Simulation summary

GaAlP<sub>2</sub> (space group Cm, monoclinic), Cm-type order, 56% pairs of dissimilar atoms; LAK (remark: doubtful: it includes the strain energy of another functional's geometry); relative energy taking the Cm atomic ordering with 44% unlike-species pairs as zero: 0.307 meV/atom
AlGaAs<sub>2</sub> (space group Cm, monoclinic); DFT-PBE (remark: doubtful: it includes the strain energy of another functional's geometry); relative energy taking the Cm atomic ordering with 44% unlike-species pairs as zero: 0.050 meV/atom
GaAl2N3 (space group Cm), Cm order with 50% unlike pairs; DFT-PBE; relative energy taking the Cm atomic ordering with 44% unlike-species pairs as zero: -2.392 meV/atom
Cd<sub>2</sub>SSe (space group Cm, monoclinic), Cm-type order, 50% pairs of dissimilar atoms; PET-OMAD-S (machine-learned potential); relative energy taking the Cm atomic ordering with 44% unlike-species pairs as zero: -0.951 meV/atom